First-principles data

the PtCl(OH)5²⁻ ion in water solution (singlet octahedral complex) was studied in ωB97M-V/SMD//B3LYP-D4 with no outer waters, where its Wiberg bond order from Pt to Cl equals 0.43, its lowest Wiberg bond order from Pt to hydroxide equals 0.45 and its highest Wiberg bond order from Pt to hydroxide equals 0.49.